Simulation summary

Formula  Space group  Case  Method  Result  experiment
Al3As3Si3SeS2  P31m  -  PET-OMat-S+D3(BJ) (machine-learned potential)  bulk modulus 37 GPa  -
zinc-blende beryllium telluride  -  -  r2SCAN  volume per atom 23 Å3/atom  -
CaCl2N2  C2/m  (001) plane strained biaxially by +0.8%  r2SCAN+D3(BJ)  volume per atom 26 Å3/atom  -
CaPbSe2  R-3m  -  PBEsol  theoretical smallest direct gap 1.272 eV  -
AgHg2AlSe4  I-42m  -  SevenNet-l3i5 (machine-learned potential)  volume per atom 28 Å3/atom  -
Li2SeSnSrTe3  Cm  -  PBEsol  volume per atom 29 Å3/atom  -
Be4MgSSe4  I-4m2  -  r2SCAN  volume per atom 18 Å3/atom  -
CaMgO4Sr2  I-4m2  -  r2SCAN  volume per atom 15 Å3/atom  -
Ag3Al  P63/mmc  -  r2SCAN  length of lattice vector a 5.755 Å; unit-cell parameter c 4.643 Å; theoretical density 8.743 g/cm^3; mean NN distance 2.839 Å  Ag3Al (Mn type (cP20), P4332): density = 8.7 g/cm³
HgTlInSnBr4  Cm  -  PBEsol  theoretical smallest direct gap 1.333 eV  -
CaMnSn  P4/nmm  -  r2SCAN  highest spin moment of any atom 4.251 μ_B  -
In4NSb3  P-43m  -  HISS  electronic density of states near the Fermi level (within about 0.4 eV) 0.270 states/eV per atom  -
LaAgCdSb2  P3m1  +3% shear strain between [11-20] and [1-100]  SevenNet-0 (machine-learned potential)  softest optical mode frequency at q = 0 (negative if unstable) 44.37 cm^-1  -
InMg3Pd2  P4/mmm  -  OFR2  electronic density of states near the Fermi level (within about 0.2 eV) 0.320 states/eV per atom  -
NbNiPt2  I-4m2  -  N12  volume per atom 14 Å3/atom  -
Hf2N2O  I4/mmm  -  TM  E_form -2.2 eV atom⁻¹  -